First-principles data

1. MgZrSn (P4/nmm), (100) surface, t_film = 10.2 Å: DFT-r2SCAN mean nearest-neighbor separation 2.890 Å, vertical distance between the film's topmost and bottommost nuclei 8.812 Å, shortest interatomic distance 2.833 Å